r2SCAN+rVV10 predicts that a free-standing (001) slab of polar orthorhombic (Pca21) ZrO2 with 6 cation layers (polar axis along c, 1×2 cell of 53 Å² with 2 Nd on Zr sites in the middle layers, 1 O vacancy, and 2 each of OH⁻ added on the positive face and H⁺ on the negative face) (remark: not checked against measurements; includes a rearrangement of a face) has a Nd solution energy with hexagonal Nd2O3 as source and monoclinic ZrO2 as sink of 0.010 eV per Nd. r2SCAN on r2SCAN+rVV10 geometries predicts that a free-standing (001) film of 6 cation layers cut from monoclinic (P21/c) Hf0.5Zr0.5O2 (Hf and Zr in alternate planes, 2×1 cell, bare, doped with 2 Nd for Hf and 1 O vacancy per 53 Å² cell, dopants in the outermost cation layer at the face with the lower vacuum level before doping) (remark: not checked against measurements; includes a lasting rearrangement of the host) has a Nd solution energy with hexagonal Nd2O3 as source and monoclinic HfO2 as sink of -0.490 eV per Nd and a change in vacuum level difference upon doping (initially higher-E_vac face minus initially lower-E_vac face) of 1.44 eV.